{"compound": "amorphous In-Ga mixed oxide with a molar In-to-Ga ratio of 1:1", "system": "In atom (with a share of the trapped electrons; neighbours O at 2.12, 2.20, 2.25, 2.40 and 2.59 Å; nearest metal In at 2.70 Å; 2.92 Å from the defect) at interstitial H (charge -1; as a hydroxyl; nearest metals Ga at 2.3 Å, Ga at 2.6 Å, In at 2.6 Å, In at 2.9 Å and Ga at 3.1 Å)", "method": "LAK ΔSCF on r2SCAN geometries", "remark": "not checked against measurements; a learned potential made the glass; metals trap two of the electrons, and in HSE06 such forms are almost never as stable as charge +1; includes a lasting rearrangement of the glass; without the cell's charged background, about 0.2 eV higher per unit of positive charge", "EB(In 3d) − ⟨EB(In 3d, defect-free film)⟩ [eV]": -0.04}
{"compound": "amorphous 5:1:3 indium-gallium-zinc oxide", "system": "metal with a share of the trapped electrons at interstitial H (charge -1; with two electrons trapped on metals)", "method": "LAK ΔSCF on r2SCAN geometries", "remark": "not checked against measurements; a learned potential made the glass; without the cell's charged background, about 0.2 eV higher per unit of positive charge; most sites may ionize in a larger cell; some sites aren't minima in HSE06; most sites include a lasting rearrangement of the glass; most sites are probably less stable than at charge +1", "avg. ΔBE(In 3d) (32 In sites, vs. mean In BE of the defect-free film) [eV]": -0.47, "lowest In 3d chemical shift from the mean indium binding energy in the defect-free film (32 sites where the atom is indium) [eV]": -0.98, "In 3d core-level binding energy shift relative to the In average in the defect-free film (maximum over 32 sites where the atom is In) [eV]": 0.07, "mean shift in In 3d core-electron binding energy (ΔCEBE) across the 8 sites whose first coordination shell is 3 O, measured from the In average in the defect-free film [eV]": -0.40, "mean shift in In 3d core-electron binding energy (ΔCEBE) across the 17 sites whose first coordination shell is 4 O, measured from the In average in the defect-free film [eV]": -0.53, "mean shift in In 3d core-electron binding energy (ΔCEBE) across the 7 sites whose first coordination shell is 5 O, measured from the In average in the defect-free film [eV]": -0.41}
{"compound": "zinc blende ZnSe", "space_group": "F-43m, #216", "system": "Vac_{Se}-In_{Zn}, charge -1, atom: In with 3 Zn at 2.73 to 3.24 Å and 3 Se at 2.79 to 3.05 Å, part of the defect", "method": "PBEsol ΔSCF on r2SCAN geometries", "remark": "such values missed their lab check, which had only other elements", "In 3d binding energy minus that of indium substituting for zinc in charge state +1 [eV]": -1.35}
{"compound": "amorphous 2:3:1 indium-gallium-zinc oxide", "system": "In atom (with a share of the trapped electrons; neighbours O at 2.17, 2.18, 2.19 and 2.20 Å; nearest metal Ga at 2.63 Å; 1.56 Å from the defect) at an O vacancy (charge 0; the missing O was bonded to 1 In, 2 Ga and 1 Zn; nearest metals In at 1.6 Å, Ga at 1.7 Å, Ga at 2.3 Å, Zn at 2.8 Å and Ga at 3.4 Å)", "method": "LAK ΔSCF on r2SCAN geometries", "remark": "not checked against measurements; a learned potential made the glass", "EB(In 3d) − ⟨EB(In 3d, defect-free film)⟩ [eV]": -0.45}
{"compound": "amorphous In-Ga-Zn oxide (In:Ga:Zn = 10:1:1)", "system": "metal with a share of the trapped electrons at interstitial H (charge -1; with two electrons trapped on metals)", "method": "HSE06 ΔSCF on r2SCAN geometries", "remark": "not checked against measurements; a learned potential made the glass; without the cell's charged background, about 0.2 eV higher per unit of positive charge; most sites may ionize in a larger cell; some sites aren't minima in HSE06; most sites include a lasting rearrangement of the glass; most sites are probably less stable than at charge +1", "avg. ΔBE(In 3d) (43 In sites, vs. mean In BE of the defect-free film) [eV]": -0.38, "lowest In 3d chemical shift from the mean indium binding energy in the defect-free film (43 sites where the atom is indium) [eV]": -1.05, "In 3d core-level binding energy shift relative to the In average in the defect-free film (maximum over 43 sites where the atom is In) [eV]": -0.03, "mean shift in In 3d core-electron binding energy (ΔCEBE) across the 9 sites whose first coordination shell is 3 O, measured from the In average in the defect-free film [eV]": -0.47, "mean shift in In 3d core-electron binding energy (ΔCEBE) across the 27 sites whose first coordination shell is 4 O, measured from the In average in the defect-free film [eV]": -0.33, "mean shift in In 3d core-electron binding energy (ΔCEBE) across the 7 sites whose first coordination shell is 5 O, measured from the In average in the defect-free film [eV]": -0.47}
{"compound": "amorphous In-Zn mixed oxide with a molar In-to-Zn ratio of 5:1", "system": "In atom (with a share of the trapped electrons; neighbours O at 2.16, 2.20, 2.21 and 2.22 Å; nearest metal In at 2.88 Å; 1.73 Å from the defect) at an O vacancy (charge 0; the missing O was bonded to 3 In; nearest metals In at 1.6 Å, In at 1.7 Å, In at 2.0 Å and In at 3.8 Å)", "method": "LAK ΔSCF on r2SCAN geometries", "remark": "not checked against measurements; a learned potential made the glass", "EB(In 3d) − ⟨EB(In 3d, defect-free film)⟩ [eV]": 0.39}
{"compound": "amorphous In-Zn mixed oxide with a molar In-to-Zn ratio of 1:1", "system": "In atom (with a share of the trapped electrons; neighbours O at 2.10, 2.17, 2.24, 2.37 and 2.49 Å; nearest metal In at 3.07 Å; 1.82 Å from the defect) at an O vacancy with one H 2.2 Å away (charge -1; as H on metal; the missing O was bonded to 2 In and 1 Zn; the metals nearest to the vacant site are In at 1.6 Å, In at 1.8 Å, Zn at 2.3 Å, In at 3.2 Å and In at 3.3 Å)", "method": "LAK ΔSCF on r2SCAN geometries", "remark": "not checked against measurements; a learned potential made the glass; the structure isn't a minimum in HSE06; it may ionize in a larger cell; metals trap two of the electrons, and in HSE06 such forms are almost never as stable as charge +1; without the cell's charged background, about 0.2 eV higher per unit of positive charge", "EB(In 3d) − ⟨EB(In 3d, defect-free film)⟩ [eV]": -0.03}
{"compound": "amorphous In-Ga mixed oxide with a molar In-to-Ga ratio of 3:1", "system": "In atom (with a share of the trapped electrons; neighbours O at 2.06, 2.08, 2.20 and 2.24 Å; nearest metal In at 3.01 Å; 1.96 Å from the defect) at an O vacancy (charge 0; the missing O was bonded to 3 In and 1 Ga; nearest metals In at 1.7 Å, In at 2.0 Å, Ga at 2.4 Å, In at 2.7 Å and In at 3.6 Å)", "method": "HSE06 ΔSCF on r2SCAN geometries", "remark": "not checked against measurements; a learned potential made the glass", "EB(In 3d) − ⟨EB(In 3d, defect-free film)⟩ [eV]": -0.39}
{"compound": "amorphous In-Ga-Zn oxide (In:Ga:Zn = 2:1:3)", "system": "In atom (with a share of the trapped electrons; neighbours O at 2.17, 2.24, 2.27, 2.28 and 2.42 Å; nearest metal Zn at 2.87 Å; 4.22 Å from the defect) at interstitial H (charge -1; as a hydroxyl; nearest metals Zn at 2.3 Å, Zn at 2.4 Å, Ga at 2.7 Å, Zn at 2.9 Å and Ga at 3.0 Å)", "method": "HSE06 ΔSCF on r2SCAN geometries", "remark": "not checked against measurements; a learned potential made the glass; it may ionize in a larger cell; metals trap two of the electrons, and in HSE06 such forms are almost never as stable as charge +1; without the cell's charged background, about 0.2 eV higher per unit of positive charge", "EB(In 3d) − ⟨EB(In 3d, defect-free film)⟩ [eV]": -0.78}
{"compound": "amorphous In-Ga mixed oxide with a molar In-to-Ga ratio of 2:1", "system": "In atom (neighbours O at 2.12, 2.18, 2.19, 2.24 and 2.37 Å; H at 1.79 Å; nearest metal In at 3.20 Å; 1.79 Å from the defect) at an O vacancy holding one H (charge -1; as H on metal; the missing O was bonded to 2 In and 1 Ga; nearest metals Ga at 1.6 Å, In at 1.9 Å, In at 2.4 Å, In at 3.1 Å and Ga at 3.1 Å)", "method": "LAK ΔSCF on r2SCAN geometries", "remark": "not checked against measurements; a learned potential made the glass; metals trap two of the electrons, and in HSE06 such forms are almost never as stable as charge +1; without the cell's charged background, about 0.2 eV higher per unit of positive charge", "EB(In 3d) − ⟨EB(In 3d, defect-free film)⟩ [eV]": -0.09}
{"compound": "amorphous 1:2:1 indium-gallium-zinc oxide", "system": "random atom, in the absence of defects", "method": "LAK ΔSCF on r2SCAN geometries", "remark": "not checked against measurements; a learned potential made the glass", "avg. ΔBE(In 3d) (16 sites, vs. mean In BE of the defect-free film) [eV]": 0.05, "ΔBE(In 3d) relative to the In mean in the defect-free film (min of 16 sites) [eV]": -0.56, "In 3d core-level binding energy shift relative to the In average in the defect-free film (maximum over 16 sites) [eV]": 0.63, "In 3d XPS BE shift variability between sites (1 SD, n = 16) [eV]": 0.36, "mean shift in In 3d core-electron binding energy (ΔCEBE) across the 8 sites whose first coordination shell is 5 O, measured from the In average in the defect-free film [eV]": 0.23, "mean shift in In 3d core-electron binding energy (ΔCEBE) across the 7 sites whose first coordination shell is 6 O, measured from the In average in the defect-free film [eV]": -0.13}
{"compound": "In2O3 in the amorphous state", "system": "In atom (with a share of the trapped electrons; neighbours O at 2.08, 2.09, 2.15 and 2.47 Å; nearest metal In at 2.82 Å; 4.18 Å from the defect) at interstitial H (charge -1; as a hydroxyl; nearest metals In at 2.5 Å, In at 2.6 Å, In at 2.8 Å, In at 2.9 Å and In at 3.3 Å)", "method": "HSE06 ΔSCF on r2SCAN geometries", "remark": "not checked against measurements; a learned potential made the glass; it may ionize in a larger cell; metals trap two of the electrons, and in HSE06 such forms are almost never as stable as charge +1; without the cell's charged background, about 0.2 eV higher per unit of positive charge", "EB(In 3d) − ⟨EB(In 3d, defect-free film)⟩ [eV]": -0.34}